Crystal & Space group & Case & Theory & Remark & Result \\
\hline
Zn4SeS3 & P-43m & Al on Zn's site, an ordered alloy & r²SCAN & - & Bader charge on Al for defect charge state q = +1 2.34 e \\
fluorinated α-Al2O3(0001) with 15.3 F/nm² & - & top Al atom (originally bonded to 3 O and 3 F) carrying 3 OiPr (the surface has 3 F fewer), 1.37 nm² cell & r2SCAN+rVV10 & a state may be metastable & Bader charge of the Al atom 2.60 e; net Bader charge of all ligands -2.49 e; outward shift of the Al atom 0.31 Å; shortest aluminum–surface bond length 2.04 Å; number of bonds anchoring the aluminum atom to the surface that remain 3 \\
α-AlF3(11-20) & - & top Al atom (originally bonded to 5 F) carrying 3 I (the surface has 3 F fewer), 1.39 nm² cell & r2SCAN+rVV10 & a state may be metastable & Bader charge of the Al atom 2.40 e; net Bader charge of all ligands -2.07 e; outward shift of the Al atom 0.38 Å; shortest aluminum–surface bond length 1.75 Å; number of bonds anchoring the aluminum atom to the surface that remain 2 \\